Calculated properties

PET-OMAD-S (machine-learned potential) run on TiNb2Mo4 [#160] finished: enthalpy of formation = 0.28 eV per atom
DFT (LDA) run on BaCaNH [P63mc] (remark: doubtful: it includes the strain energy of another functional's geometry) finished: enthalpy of formation = -0.90 eV per atom
hybrid DFT (HSE06) run on Mn2Cr3AlS8 [R-3m] finished: enthalpy of formation = -1.16 eV per atom
SevenNet-0 (machine-learned potential) run on HfCuGa2 [Cmcm] finished: enthalpy of formation = -0.36 eV per atom
MACE-MPA-0+D3(BJ) (machine-learned potential) run on HfSn2S6 [#12] finished: enthalpy of formation = -0.91 eV per atom
mBEEF run on BaSn [#63] finished: enthalpy of formation = -0.81 eV per atom
WC run on Cu4In4Se7S [#44] (remark: doubtful: it includes the strain energy of another functional's geometry) finished: enthalpy of formation = -0.38 eV per atom
revTPSS run on Zr2PtNiSi4 [#36], Cmc21 order with 50% unlike pairs (remark: doubtful: it includes the strain energy of another functional's geometry) finished: enthalpy of formation = -0.59 eV per atom
DFT (PBEsol) run on CaLuSi2 [#38] finished: enthalpy of formation = -0.66 eV per atom
OFR2 run on Pb2AlBiO6 [I4/m] finished: enthalpy of formation = -1.50 eV per atom
DFT (PBEsol) run on Cr4Co2CAs [#164] finished: enthalpy of formation = 0.16 eV per atom
PET-OMat-S (machine-learned potential) run on Co2Ag3Al3 [#123] finished: enthalpy of formation = -0.08 eV per atom
DFT (PBEsol) run on GaAlBP3 [#44] finished: enthalpy of formation = -0.27 eV per atom
DFT (r2SCAN) run on VGaF3 [Pm-3m] finished: enthalpy of formation = -2.41 eV per atom
DFT (r2SCAN) run on Ag2InSeS2 [#9] finished: enthalpy of formation = -0.35 eV per atom
PET-OMat-S (machine-learned potential) run on Na3MnCl5 [#140] finished: enthalpy of formation = -1.64 eV per atom
DFT (r2SCAN) run on PbMgSSe [R-3m], R3m order with 12% unlike pairs finished: enthalpy of formation = -1.05 eV per atom
r²SCAN+rVV10 run on TaSnPtS6 [#156] finished: enthalpy of formation = -0.75 eV per atom
DFT (r2SCAN) run on Sn4Cd2S3Te3 [#10] finished: enthalpy of formation = -0.33 eV per atom
SG4 run on CsY2TlS4 [P-6m2] finished: enthalpy of formation = -1.63 eV per atom
optB86b-vdW run on La2Pd4Al3Si [#115] (remark: doubtful: it includes the strain energy of another functional's geometry) finished: enthalpy of formation = -0.87 eV per atom
vdW-DF-cx run on Mn5Si2Al [I4/mmm] (remark: doubtful: it includes the strain energy of another functional's geometry) finished: enthalpy of formation = -0.26 eV per atom
r²SCAN+rVV10 run on W2VSnS8 [P3m1] finished: enthalpy of formation = -0.68 eV per atom
PET-OMAD-S (machine-learned potential) run on Zr2RuPt3Si4 [#115] finished: enthalpy of formation = -0.97 eV per atom